DFT results

crystal, space group, theory, result
orthorhombic AsIr₂O₅, Immm, r2SCAN+rVV10, volume 10.7 Å³ per atom
cubic K2SiF6, Fm-3m, DFT-r2SCAN, bulk modulus 25 GPa
rhombohedral NiPd₃Sr₂, R3̄m, DFT-r2SCAN, magnetic moment 0.00 μB per atom
Na4SnTe4, P-421c, DD-r2SCANH with spin-orbit coupling, calculated band gap 2.02 eV
triclinic As₂Be₂O₇, P1̄, DFT-PBEsol, shear modulus 119 GPa; Young's modulus 292 GPa
tetragonal Co₂Pd₃Sn₄Ti₄, P4₂/nmc, DFT-r2SCAN, density 7.88 g/cm³; energy above competing phases 35 meV/atom; cohesive energy 4.64 eV/atom; states at Fermi level 0.16 per eV per atom
orthorhombic O₅SiSnZn, Cmme, r2SCAN+rVV10, density 5.14 g/cm³; energy above competing phases 176 meV/atom; cohesive energy 5.16 eV/atom
trigonal Sn₂W₃, P3̄m1, DFT-r2SCAN, formation energy 0.06 eV per atom